Task: estimate the r2SCAN result for a Cl-on-O substitution (site 3 of 3) in Ru2O5 in C2/c, No. 15 (1 out of 20).
Answer: density of states N(E) averaged over approximately E_F ± 0.4 eV 0.625 states/eV per atom

Task: estimate the PBEsol result for a neutral Se vacancy (5-fold site) in Co9Se8 in I4/mmm (34-atom cell).
Answer: density of states N(E) averaged over approximately E_F ± 0.4 eV 0.769 states/eV per atom, spin polarisation of the electronic states near the Fermi level -16.29 %, net spin magnetic moment per cell 4.318 μB and largest local magnetic moment (spin contribution) 1.110 μB

Q: What does r2SCAN give for neutral O at an interstitial site in AgCuAl6 in Fm-3m, No. 225 (supercell of 32 atoms)?
A: The density of states N(E) averaged over approximately E_F ± 0.4 eV is 0.338 states/eV per atom.

Task: estimate the r2SCAN result for a Re-on-Ru substitution in Ba3Ru2ZnO9 in P-3m1, No. 164 (1 out of 4).
Answer: density of states N(E) averaged over approximately E_F ± 0.4 eV 0.490 states/eV per atom

Q: What does r²SCAN+SOC give for a neutral missing Sr atom (site 2 of 2) in Sr3NbAl2O9 in P-3m1, No. 164 (supercell of 45 atoms)?
A: The density of states N(E) averaged over approximately E_F ± 0.4 eV is 0.441 states/eV per atom.

Q: What does HSE06 give for Au8Cu7Mo in Cmmm, No. 65 (widely separated impurity pair)?
A: The density of states N(E) averaged over approximately E_F ± 0.4 eV is 0.323 states/eV per atom.

Task: estimate the mBEEF result for Y2Al3Si2 in C2/m, No. 12.
Answer: density of states N(E) averaged over approximately E_F ± 0.4 eV 0.268 states/eV per atom

Task: estimate the r2SCAN result for SrCu2O3 in Pmmn, No. 59.
Answer: density of states N(E) averaged over approximately E_F ± 0.4 eV 0.297 states/eV per atom